Computed values

According to ωB97M-V//ωB97X-D3(BJ), the bimolecular gas-phase exchange WH2F4 + SiH4 → WH3F3 + SiH3F (remark: a structure keeps a stray imaginary mode) has a Eckart tunneling factor at the highest transition state (100 °C) of 1, a Eckart tunneling factor at the highest transition state (200 °C) of 1, a Eckart tunneling factor at the highest transition state (300 °C) of 1 and a Eckart tunneling factor at the highest transition state (400 °C) of 1.
According to ωB97X-D3(BJ), the gas-phase ligand exchange Ni(tmeda)Cl2 + AlI3 → Ni(tmeda)ClI + AlClI2 (tmeda: tetramethylethylenediamine) has a Ni-Cl distance (reacting bond in the first reactant) of 2.21 Å, a Ni-Cl Mayer bond order (reacting bond in the first reactant) of 0.83, a Hirshfeld charge on the Ni in the first reactant of 0.28 e, a Al-I distance (reacting bond in the second reactant) of 2.43 Å, a Al-I Mayer bond order (reacting bond in the second reactant) of 1.29 and a Hirshfeld charge on the Al in the second reactant of 0.35 e.
At the LDA on r²SCAN+rVV10 geometries level, substitutional yttrium at the Hf site in the 180° polarization domain wall lying on (010) in Pca2_1 HfO2 (with the tetragonal pattern kept and the polar layers in register, at +1% biaxial strain across the polar axis, charge -1, defect at (0, 0, 0) of the non-polar parent's cell, one defect per 53 Å² of wall, wall moving with oxygen staying in its cation tetrahedron) (remark: not checked against measurements; uncorrected for its images' field, which can attract the wall) shows a highest overall climb for the wall to pass the defect (easier direction) of 0.410 eV and a highest overall climb for the wall to pass the defect (harder direction) of 0.433 eV.
At the rev-vdW-DF2 level, AlI3 adsorbed on Al-terminated Al3Ti(110) precovered with 3.6 N(CH3)2 per nm² (1.4 nm² cell) (remark: the layer rearranges into a higher form than its reference, and a lower one may exist) shows a shortest bond from adsorbate Al to surface Ti of 2.64 Å, a shortest bond from adsorbate Al to surface Al of 2.85 Å, a shortest bond from adsorbate I to surface Al of 2.83 Å and a longest Al-I bond length within the adsorbate of 2.92 Å.
According to r²SCAN on HSE06 geometries, a nearest-neighbor Ca_Zr–Cl_O pair in m-zirconium dioxide (charge 0, spin 1/2, on the O site with 3 Zr at a mean 2.09 Å, about C1 symmetry, nucleus: Zr with 7 O at 2.07 to 2.29 Å and 1 Cl at 2.87 Å, 2.13 Å from the atom with the most spin) (remark: this charge is never the stable one; the isotropic part is numerically unsure by about 3 MHz; the isotropic part lacks core polarization; in a test radical the isotropic part was over 25% off the all-electron value) has an isotropic ⁹¹Zr hyperfine coupling a of 6.70 MHz.
According to PBEsol, tetragonal tin (I41/amd, #141) (white-tin-type structure, in tension along [100], other stresses relaxed) (remark: not checked against measurements; so low a stress is rough, and there may be a later peak; the functionals may not fail in the same way; the crystal gives way abruptly) has an engineering tensile strain at the peak stress of 2.5 %.
At the HSE06 ΔSCF on r²SCAN+rVV10 geometries level, a C atom (in C6H18N3Ti; bonded to 3 H and N; one of 6 alike) of the adsorbed product of the step O-H* + Ti(NMe2)4 → O-Ti(NMe2)3* + HNMe2 on hydroxyl-terminated hexagonal La2O3(0001) with a surface OH density of 10.0 nm⁻² (coverage 0.83 per nm²) (remark: its lab check passed, but had no case like this; one of several forms of this termination; the surface is metastable, as it has a lower form; the product may have lower forms; a little less sure, as it converged slowly) shows a core-level C 1s binding energy (from the vacuum level of the adsorbate-free surface, calibrated to one measured line) of 289.33 eV.
According to DD-PBE0 on HSE06 geometries, a nearest-neighbor Li_Ga–F_i pair in gallium nitride (charge -2, spin 1/2, about Cs symmetry, nucleus: N with 3 Ga at 1.88 to 1.93 Å, with the most spin) has an isotropic ¹⁴N hyperfine coupling a of 32.1 MHz, an axial ¹⁴N hyperfine coupling b (A∥ = a + 2b) of 38.4 MHz, a quadrupole coupling eQVzz/h of ¹⁴N of 3.72 MHz and a net spin on the atom (in its Voronoi cell) of 0.785 electrons.